First-principles data

Task: estimate the DFT-LDA result for rutile TiO2 [P42/mnm] (remark: doubtful: it includes the strain energy of another functional's geometry).
Answer: total energy with respect to the anatase phase 11.12 meV/atom